{"compound": "Ta2W2Se7Te", "space_group": "P1", "system": "Cl substituting for Se (site 6 of 7), 1 in 14", "method": "LAK", "remark": "doubtful: it includes the strain energy of another functional's geometry", "substitution energy [eV]": -0.66}